Computed values

formula	space group	case	functional	remark	isotropic hyperfine constant a(²⁹Si) [MHz]	b(²⁹Si) (A∥ = a + 2b) [MHz]
diamond cubic Si	Fd-3m, #227	Zr in an interstitial position, charge 0, spin 1, about C3v symmetry, nucleus: Si with 4 Si at 2.31 to 2.47 Å and 1 Zr at 2.53 Å, 2.53 Å from the atom with the most spin, mean of 3 alike	PBEsol on HSE06 geometries	the ground state is unsure; not fully relaxed; the isotropic part lacks core polarization	-15.6	-0.29